Computed values

r²SCAN predicts that B1 Sc5 Te4 (I4/m, no. 87) has a 5p orbital population per Te atom (occupied states) of 4.7 and a centroid of the occupied Te 5p PDOS (EF = 0) of -3.97 eV.
r²SCAN predicts that Ge1 Si3 Ti2 (Pmmn, no. 59) has a 3p orbital population per Si atom (occupied states) of 2.8 and a centroid of the occupied Si 3p PDOS (EF = 0) of -4.50 eV.
r2SCAN+rVV10 gives Br2 Cd1 Cs2 F2 (I4/mmm, no. 139) a 5p orbital population per Cs atom (occupied states) of 6.0, a cesium 5p band centre (filled states only, valence band top at zero) of -5.70 eV, a 4d orbital population per Cd atom (occupied states) of 10, a cadmium 4d band centre (filled states only, valence band top at zero) of -6.36 eV, a 4p orbital population per Br atom (occupied states) of 5.7 and a bromine 4p band centre (filled states only, valence band top at zero) of -0.58 eV.
r²SCAN gives Mn1 Ni1 Se3 Tl1 (P2_1/m, no. 11) a 6s orbital population per Tl atom (occupied states) of 1.9, a centroid of the occupied Tl 6s PDOS (EF = 0) of -5.10 eV, a 6p orbital population per Tl atom (occupied states) of 1.0, a 3d orbital population per Ni atom (occupied states) of 8.7, a centroid of the occupied Ni 3d PDOS (EF = 0) of -2.20 eV and a 3d orbital population per Mn atom (occupied states) of 5.3.